| Compound | System | Method | Mean Born effective charge of Zr [e] | Mean Born effective charge of O [e] |
|---|---|---|---|---|
| orthorhombic Pca2₁ ZrO₂ | (011) thin film under +2% biaxial strain | r2SCAN+rVV10 | 5.37 | -2.68 |